DFT results

r2SCAN+rVV10 predicts that Hf0.25Zr0.75O2 in the monoclinic P21/c structure with 4.69% O-site vacancies, uncompensated (stress-free, Zr24Hf8O61 SQS supercell, one configuration) has a monoclinic angle of 98.9 degrees and a volume per cation site of 34.63 Å³.